Computed values

α-quartz SiO2(0001) with 9.7 geminal silanols per nm², then modified (added HCl: 4.2 per nm²), recoil ejection of H3O from the surface, kick along the outward normal to the group H3O as a whole, which has no covalent bonds to the surface and whose O is outermost, 1.44 nm² cell at 0 K, one trajectory after a recoil of 7.099 eV | r²SCAN molecular dynamics | peak restoring force on the H3O group 1.39 eV/Å | outward normal displacement Δz of H3O at the force maximum 1.33 Å | polar ejection angle θ of H3O at the moment of escape 1 degrees | in-plane translational energy of H3O on leaving the surface 0.00 eV | rovibrational kinetic energy of H3O as it clears the surface 0.02 eV | E_kin of the slab at the instant the ejected H3O clears the surface 0.09 eV